Simulation summary

- free-standing Hf0.5Zr0.5O2 slab (parent phase: monoclinic P21/c, orientation: (100), cation layers: 6), interleaved Hf and Zr planes, top and bottom surfaces each with 1 HF adsorbed per 27 Å² cell: r2SCAN+rVV10 (remark: not checked against measurements) mean bond length of OH bound to 2 cations (at the surface) 2.11 Å, mean Bader charge of OH bound to 2 cations (at the surface) -0.64 e
- unsupported 2-cation-layer ZrO2 (001) slab cleaved from the tetragonal P42/nmc phase, Miller indices referred to a 3.6 × 3.6 × 5.2 Å cell, 2 H2O adsorbed per 26 Å² surface cell on each side: r2SCAN+rVV10 (remark: not checked against measurements; the film left that phase as it relaxed, and what it became depends on the search) mean bond length of OH bound to 2 cations (at the surface) 2.22 Å, mean Bader charge of OH bound to 2 cations (at the surface) -0.69 e
- a free-standing (100) film of 6 cation layers cut from non-polar orthorhombic (Pbcn) HfO2, indexed on a 4.9 × 5.7 × 5.2 Å cell, with 1 H2O taken up on each face per 30 Å² cell: r2SCAN+rVV10 (remark: not checked against measurements) mean bond length of OH bound to 2 cations (at the surface) 2.11 Å, mean Bader charge of OH bound to 2 cations (at the surface) -0.67 e